DFT results

r2SCAN+rVV10 run on otherwise H-passivated (110) surface of Si, band of the Si-H stretch of SiH bonded to Ge and two Si (one mode per cell) at the reacting site after the step SiH4(g) → SiH3* + H* (at two bonded surface atoms (bare Ge and bare Ge)), 1.3 nm² cell (remark: the product may have lower forms) finished: average length of the bonds undergoing the stretching vibration = 1.494 angstrom, Cartesian IFC between the bonded atoms in the bond direction = 15.9 eV/Å²